DFT results

Compound  Symmetry  System  Method  Remark  Result  lab value
SnSi5  #156  -  DFT-PBE  -  lowest optical phonon at the zone centre (negative if imaginary) 67.76 cm⁻¹  -
LiHTe  #26  -  SevenNet-0 (machine-learned potential)  -  lowest optical phonon at the zone centre (negative if imaginary) 40.21 cm⁻¹  -
Cu2ScGaO4  #164  -  DFT (LDA)  -  lowest optical phonon at the zone centre (negative if imaginary) 54.13 cm⁻¹  -
ordered Sc0.5Ga0.5N  #160  -  MACE-MPA-0 (machine-learned potential)  -  lowest optical phonon at the zone centre (negative if imaginary) 97.71 cm⁻¹  -
VBO3  R-3c  on the lattice of CrBO3  MACE-MPA-0 (machine-learned potential)  -  lowest optical phonon at the zone centre (negative if imaginary) 194.8 cm⁻¹  -
Fe2CoPdNi4  C2/m  -  MACE-MPA-0 (machine-learned potential)  -  lowest optical phonon at the zone centre (negative if imaginary) 102.9 cm⁻¹  -
ordered Ge0.5Si0.5C  #156  -  DFT (LDA)  -  lowest optical phonon at the zone centre (negative if imaginary) 205.9 cm⁻¹  -
TiHfC2  P3m1  -  SevenNet-l3i5 (machine-learned potential)  -  lowest optical phonon at the zone centre (negative if imaginary) 207.3 cm⁻¹  -
WTe2  -  ultrathin sheet  PET-OMAD-S (machine-learned potential)  -  lowest optical phonon at the zone centre (negative if imaginary) 118.9 cm⁻¹  -
Li2CoNiO4  #164  -  SevenNet-0 (machine-learned potential)  -  lowest optical phonon at the zone centre (negative if imaginary) -86.89 cm⁻¹  -
ZnSiN2  #187  -  DFT (LDA)  -  lowest optical phonon at the zone centre (negative if imaginary) -233.2 cm⁻¹  -
HfTiO4  I-4m2  +2.4% biaxial strain in the (001) plane  DFT (LDA)  doubtful  lowest optical phonon at the zone centre (negative if imaginary) -170.8 cm⁻¹  -
moissanite-6H (SiC)  -  pressure 12 GPa, P63mc form 2 before optimization  DFT-PBEsol  -  lowest optical phonon at the zone centre (negative if imaginary) 139.6 cm⁻¹; mean electronic relative permittivity 7.054  SiC (6H, P63mc) at ambient pressure: electronic permittivity = 6.52
Al5InN6  #157  biaxial ε_∥ = +1.5%, (0001) plane  PET-OMAD-S (machine-learned potential)  -  lowest optical phonon at the zone centre (negative if imaginary) 164.8 cm⁻¹  -
K3AgCr2O8  #164  -  DFT-PBE  -  lowest optical phonon at the zone centre (negative if imaginary) 14.16 cm⁻¹  -
Mg2AsI  #160  biaxial ε_∥ = +1.5%, (0001) plane  PET-OMAD-S (machine-learned potential)  -  lowest optical phonon at the zone centre (negative if imaginary) 40.09 cm⁻¹  -